Calculated properties

Q: What does vdW-DF-cx give for inverse perovskite Ti3InN?
A: The average volume per atom is 14.5 A^3/atom.